Calculated properties

Within r²SCAN with HSE06 band edges, the point defect Oᵢ in triclinic Bi₇Ta₃O₁₈ [No. 1] (remark: further charges may be stable) is found to have a free-to-bound emission linewidth at 300 K (electron capture in charge state -1) of 0.69 eV. Within HSE06, K2NaZnF6 [Fm-3m] is found to have a theoretical VBM–CBM gap of 1.00 eV. Within r2SCAN, Sm2Pd2In [P4/mbm] is found to have a hull distance of 0.0 meV atom⁻¹. Within r²SCAN + SOC, tetragonal Ti₅MnRu₄ [No. 123] is found to have a MCA energy of -0.089 meV per magnetic atom. The Mössbauer hyperfine parameters of 197Au in orthorhombic ScAuZn₃ [No. 44] was studied in r2SCAN, where its Au quadrupole splitting equals 0.62 mm/s, its Vzz at the Au nucleus equals 5.25 ×10²¹ V/m² and its electric field gradient asymmetry η at the gold nucleus equals 0.87. Within r²SCAN with HSE06 band edges, La on Ba's site in Ba2ZnO3 [C2/c] (site 8f at 0.24 0.1 0.93, in the growth that favours it most) is found to have a ΔHf (EF = E_VBM + Eg/2) of 0.02 eV. Within r2SCAN, SrLaAgAu [Amm2] is found to have an electric field gradient asymmetry η at the silver nucleus of 0.29, a Vzz at the Au nucleus of 16.8 ×10²¹ V/m² and an electric field gradient asymmetry η at the gold nucleus of 0.93. La2Rh3IrSb4 [P-4m2] was studied in r2SCAN, where its Vzz at the Ir nucleus equals -15.8 ×10²¹ V/m² and its electric field gradient asymmetry η at the iridium nucleus equals 0.00. IrPtGa2 [P4/mmm] was studied in r2SCAN, where its Vzz at the Ir nucleus equals 11.6 ×10²¹ V/m², its electric field gradient asymmetry η at the iridium nucleus equals 0.00, its Ir quadrupolar coupling constant CQ (absolute value) equals 229 MHz, its highest Ir NQR frequency equals 115 MHz, its Vzz at the Pt nucleus equals 16.3 ×10²¹ V/m² and its electric field gradient asymmetry η at the platinum nucleus equals 0.00. Within r²SCAN+rVV10 with HSE06 band edges, monolayer BiOCl/TiN(110) (remark: the sheet didn't stay whole; this method failed a lab check: a barrier's change between two contacts, against spectra) is found to have a ΦBn of -0.175 eV. Within r²SCAN + SOC, tetragonal W₃Cr₂ [No. 123] is found to have a MAE/V of 0.38 MJ/m³ and a MCA energy of 0.085 meV per magnetic atom. Within r²SCAN + SOC, electron carriers in trigonal Ca₅Ta₄O₁₅ [No. 165] is found to have a maximum power factor per unit relaxation time (PF/τ) at 300 K of 10 ×10¹⁰ W/(m K² s), a maximum power factor per unit relaxation time (PF/τ) at 600 K of 22 ×10¹⁰ W/(m K² s) and a maximum power factor per unit relaxation time (PF/τ) at 900 K of 30 ×10¹⁰ W/(m K² s).